At the r2SCAN+rVV10 level, WO3(001) with a MgTe(11-20) overlayer shows an ideal work of separation (W_sep) of 0.94 J m⁻², a shortest interatomic distance across the interface of 1.96 Å and a potential step due to the interface dipole of -0.51 eV.
According to r2SCAN+rVV10, Sc4C3(100) with a KPrO2(10-14) overlayer has an ideal work of separation (W_sep) of 1.06 J m⁻², a shortest interatomic distance across the interface of 2.10 Å and a potential step due to the interface dipole of -2.61 eV.
At the r2SCAN+rVV10 level, Co2Al9(001) with a LaMg(100) overlayer shows an ideal work of separation (W_sep) of 2.47 J m⁻², a shortest interatomic distance across the interface of 2.49 Å and a contact potential difference of -1.84 eV.
At the r2SCAN+rVV10 level, Fm-3m DyH2(110) on Pm-3m Ti3InN(110) shows an ideal work of separation (W_sep) of 2.56 J m⁻², a shortest interatomic distance across the interface of 1.85 Å and a contact potential difference of -1.38 eV.